Calculated properties

| compound | space group | system | method | calculated direct gap E<sub>g</sub>,dir [eV] |
|---|---|---|---|---|
| AlCl3 | C2/m | -0.75% biaxial strain in the (001) plane | DFT (PBE) | 5.199 |